Computed values

orthorhombic NbPd<sub>2</sub> (#71) by r²SCAN (remark: without LO-TO splitting) => top optical phonon 195 cm-1
TlAcI (R-3m) by r2SCAN+rVV10 (remark: without LO-TO splitting) => top optical phonon 127 cm-1
MgSi23 (Pm-3n) by r²SCAN (remark: without LO-TO splitting) => top optical phonon 480 cm-1
monoclinic Sr<sub>2</sub>GdMoO<sub>6</sub> (#14) by r2SCAN+U (remark: without LO-TO splitting) => top optical phonon 769 cm-1
SbO(SO4) (P-1) by r²SCAN (remark: without LO-TO splitting) => top optical phonon 1164 cm-1
orthorhombic CaTaO<sub>2</sub>N (#26) by r²SCAN (remark: without LO-TO splitting) => top optical phonon 972 cm-1
Mn4SiO4(TeO3)Br2 (P21/m) by r2SCAN+U+rVV10 (remark: without LO-TO splitting) => top optical phonon 927 cm-1
tetragonal Ag<sub>3</sub>Ni<sub>2</sub>F<sub>7</sub> (#139) by r2SCAN+U (remark: without LO-TO splitting) => top optical phonon 510 cm-1